diamond cubic Si (Fd-3m), palladium substitutional, charge +1, spin 1/2, about C3v symmetry, nucleus: Si with 4 Si at 2.35 to 2.37 Å, 7.83 Å from the atom with the most spin, mean of 3 alike | DD-PBE0 on HSE06 geometries | net spin within the atom's Voronoi cell: 0.013 electrons